Calculated properties

We ran PBE+U on Co2Al6B4O17 (Cm) and found that its maximum local spin moment is 2.700 Bohr magnetons.